Within r2SCAN+U shifted to the HSE06 gap, Mg$_{14}$ZnVO$_{16}$ [Pmmm, No. 47] is found to have a refractive index at 589 nm (along a) of 1.78, a refractive index at 589 nm (along b) of 1.76 and a refractive index at 589 nm (along c) of 1.77. HfTiRh2Bi2 [Pm] was studied in r2SCAN shifted to the HSE06 gap, where its refractive index at 589 nm (at 31° from a) equals 5.77, its refractive index at 589 nm (at 12° from c) equals 5.83 and its refractive index at 589 nm (along b) equals 5.86. Within r2SCAN+U shifted to the HSE06 gap, CrPaGe2O8 [I-4m2] is found to have a refractive index at 589 nm (across c) of 2.14 and a refractive index at 589 nm (along c) of 2.11. LiAgZrF$_{6}$ [P-31c, No. 163] was studied in r2SCAN shifted to the HSE06 gap, where its refractive index at 589 nm (across c) equals 1.53 and its refractive index at 589 nm (along c) equals 1.52. Within r2SCAN+U shifted to the HSE06 gap, Ce$_{3}$WO$_{6}$Cl$_{3}$ [P6$_{3}$/m, No. 176] is found to have a refractive index at 589 nm (across c) of 2.09 and a refractive index at 589 nm (along c) of 2.18. Within r2SCAN+U shifted to the HSE06 gap, Cr$_{4}$OF$_{11}$ [P1, No. 1] is found to have a refractive index at 589 nm (at 49° from a) of 1.67, a refractive index at 589 nm (at 33° from c) of 1.67 and a refractive index at 589 nm (at 42° from b) of 2.10. Within r2SCAN+rVV10 shifted to the HSE06 gap, C$_{2}$H$_{3}$ClCuN [Pnma, No. 62] is found to have a refractive index at 589 nm (along a) of 2.07, a refractive index at 589 nm (along b) of 1.71 and a refractive index at 589 nm (along c) of 1.71. Sr$_{2}$CdO$_{2}$Br$_{2}$ [C2/m, No. 12] was studied in r2SCAN shifted to the HSE06 gap, where its refractive index at 589 nm (at 54° from a) equals 1.90, its refractive index at 589 nm (along b) equals 1.91 and its refractive index at 589 nm (at 22° from c) equals 1.93. Within r2SCAN+U shifted to the HSE06 gap, double perovskite La$_{2}$CoFeO$_{6}$ [R-3, No. 148] is found to have a refractive index at 589 nm (across c) of 2.49 and a refractive index at 589 nm (along c) of 2.44. Within r2SCAN+U shifted to the HSE06 gap, CaCe(CO3)2F [C2/c] is found to have a refractive index at 589 nm (along b) of 1.62, a refractive index at 589 nm (along a) of 1.62 and a refractive index at 589 nm (perpendicular to the ab plane) of 1.71. NaBa$_{2}$Cu$_{3}$O$_{6}$ [Fmmm, No. 69] was studied in r2SCAN shifted to the HSE06 gap, where its refractive index at 589 nm (along a) equals 2.22, its refractive index at 589 nm (along b) equals 2.48 and its refractive index at 589 nm (along c) equals 2.39. C$_{6}$H$_{9}$NO$_{3}$ [Pca2$_{1}$, No. 29] was studied in r2SCAN+rVV10 shifted to the HSE06 gap, where its refractive index at 589 nm (along a) equals 1.61, its refractive index at 589 nm (along b) equals 1.58 and its refractive index at 589 nm (along c) equals 1.62. Within r2SCAN shifted to the HSE06 gap+SOC, Cs$_{2}$KNpO$_{5}$ [Immm, No. 71] is found to have a refractive index at 589 nm (along a) of 1.93, a refractive index at 589 nm (along b) of 1.90 and a refractive index at 589 nm (along c) of 1.93. C$_{12}$H$_{22}$N$_{4}$O$_{2}$ [Fdd2, No. 43] was studied in r2SCAN+rVV10 shifted to the HSE06 gap, where its refractive index at 589 nm (along a) equals 1.83, its refractive index at 589 nm (along b) equals 1.55 and its refractive index at 589 nm (along c) equals 1.82. double perovskite Sr$_{2}$CoUO$_{6}$ was studied in r2SCAN+U shifted to the HSE06 gap, where its refractive index at 589 nm (at 5° from c) equals 2.13, its refractive index at 589 nm (along b) equals 2.13 and its refractive index at 589 nm (nearly perpendicular to the bc plane) equals 2.14. SnB2S4 [Cccm] was studied in r2SCAN shifted to the HSE06 gap, where its refractive index at 589 nm (along a) equals 2.88, its refractive index at 589 nm (along b) equals 3.07 and its refractive index at 589 nm (along c) equals 3.02.